compound	symmetry	method	computed min. direct gap [eV]	density [g/cc]	formation energy with respect to competing phases [meV/atom]
H1 In1 Si1 Sr1	P3m1	r2SCANh	1.82	4.49	74